First-principles data

Pb5 S6 Sr1 in No. 12 was studied in HSE06, where its mean distance d_avg of the 6 nearest atoms from the S site equals 2.992 Å.

Within r²SCAN, Ba2 Ca1 Pb1 S4 in No. 10 is found to have a mean distance d_avg of the 6 nearest atoms from the S site of 3.071 Å.

Within PBEsol, ordered Sn0.5Ge0.5S in No. 8 is found to have a mean distance d_avg of the 6 nearest atoms from the S site of 2.785 Å.

Within r²SCAN, Ca4 S6 Sc1 Y1 in No. 12 is found to have a mean distance d_avg of the 6 nearest atoms from the S site of 2.783 Å.

Lu3 S2 Sb2 Y1 in No. 8 was studied in r²SCAN, where its mean distance d_avg of the 6 nearest atoms from the S site equals 2.790 Å.